Computed values

According to DFT (r2SCAN), SrSbO2Cl (P21/m, no. 11) has an E_form of -2.3 eV atom⁻¹.
According to DFT (r2SCAN), GaNiSi2O6 (R3, no. 146) has an E_form of -2.1 eV atom⁻¹.